Simulation summary

Task: estimate the r²SCAN+rVV10 result for a rutile cell of 8 TiO₂ formula units with 2 Ti replaced with La and 1 O atom removed (lowest-energy configuration found, (001) film under 0% biaxial strain, space group P1) (remark: not checked against measurements; the rutile cell is partly reconstructed).
Answer: La-site ECoN 5.9, maximum displacement of lanthanum atoms from their ideal sites 0.79 Å and maximum displacement of oxygen atoms from their ideal sites 0.77 Å

Task: estimate the r²SCAN ΔSCF on r²SCAN+rVV10 geometries result for an Al atom (bonded to 3 Cl, and to Co of the surface) of intact adsorbed AlCl3 on bare CoSi2(111), ending in a Si-Co-Si trilayer (coverage 0.91 per nm²) (remark: not checked against measurements).
Answer: Al 2p3/2 chemical shift from aluminum bonded to 3 Cl in the free AlCl₃ molecule, vacuum-referenced by adding the adsorbate-free surface's work function -3.21 eV, Al 2p3/2 binding-energy shift excluding final-state relaxation, with the pre-adsorption surface work function added (reference: Al bonded to 3 Cl in gas-phase AlCl₃) -0.45 eV and Al 2p3/2 binding-energy shift due to final-state effects, relative to aluminum bonded to 3 chlorine atoms in gaseous AlCl₃, after adding the work function of the surface without adsorbates -2.76 eV

Task: estimate the transition-state theory on optB88-vdW//r²SCAN+rVV10 result for (benzene)(1,3-cyclohexadiene)ruthenium adsorbed on a full inhibitor layer of acetic acid (bound by AcOH → C2H3O2* + ½ H2; 7.6 per nm²), less one molecule per cell, on clean ruthenium (0001) surface (1.57 nm² supercell) (remark: not checked against measurements; with estimated vibrations).
Answer: log10 of the first-order rate constant for molecular desorption in s⁻¹ at 150 °C 11.3 and log10 of the first-order rate constant for molecular desorption in s⁻¹ at 250 °C 12.6

Task: estimate the DFT-PBEsol result for Sm-doped polar orthorhombic HfO₂ (Pca2₁) with Sm on 6.25% of cation sites and charge-compensating vacancies on 1.56% of O sites (σ = 0, Hf₃₀Sm₂O₆₃ SQS (one configuration), monodomain, direction 1 = longest axis, direction 3 = +P defined from the fluorite structure) (remark: not checked against measurements).
Answer: elastic tensor component C44 85 GPa, elastic tensor component C55 79 GPa and elastic tensor component C66 116 GPa